Calculated properties

Formula	Case	Functional	Remark	Base-10 logarithm of the uptake rate on Ru(0001) relative to Al2O3 at 150 °C	Base-10 logarithm of the uptake rate on Ru(0001) relative to Al2O3 at 250 °C	Base-10 logarithm of the uptake rate on Ru(0001) relative to Al2O3 at 350 °C
bare Ru(0001) versus amorphous Al2O3 with 7.2 OH per nm²	initial uptake of bis(acetylacetonato)dicarbonylruthenium with no inhibitor, precursor at 10 Pa	transition-state theory on rev-vdW-DF2//r2SCAN+rVV10 (no better than guessing on published processes)	this method missed its lab check on sticking probabilities; first steps on ideal surfaces, not a film's selectivity; one patch of a glass that a learned potential made; the slab has a lower form; this approach missed its lab check on selectivity; uptake on Ru(0001) may be too high	13.6	11.8	10.9